Calculated properties

orthorhombic BaAgS₂ (#63) | HSE06 | calculated band gap 0.00 eV
MgCdTe2 (P4/mmm), 1 + 1 superlattice | LDA | calculated band gap 0.00 eV
cubic La₂MgPb (#225) | revTPSS | calculated band gap 0.00 eV
monoclinic MnPtSe₂S₂ (#8), 1/1 SL | HSE03 | calculated band gap 0.00 eV
Cu4SnGeS6 (P1), 2 + 2 superlattice | HSE06 | calculated band gap 0.89 eV
triclinic Lu₂TaNbO₈ (#2), 2/2 SL | TPSS | calculated band gap 3.86 eV
zinc-blende Si₀.₅Sn₀.₅ | vdW-DF-C09 | calculated band gap 0.45 eV
NbS₂H, 2D form, 2L, parallel orientation, S eclipsing S | HSE03 | calculated band gap 2.72 eV
ZrSnSi2O8 (P2/c), 2 + 2 superlattice | DD-RSH-CAM | calculated band gap 5.72 eV
orthorhombic SrCo₂Ga₂ (#70) | r²SCAN+rVV10 (remark: doubtful: the gap is so narrow that the bands may be crossed or inverted) | calculated band gap 0.07 eV
orthorhombic In₃Ga₃As₂Sb₄ (#21), 2/2 SL | HSE12 | calculated band gap 0.00 eV
monoclinic Sc₂Mn₂CoAl (#12) | PBEsol | calculated band gap 0.00 eV